First-principles data

Within DFT (r2SCAN), Gd and Sr on each other's sites in Sr2GdO4 (Pbam) (charge: 0) is found to have an energy to exchange two nearby atoms of 0.81 eV.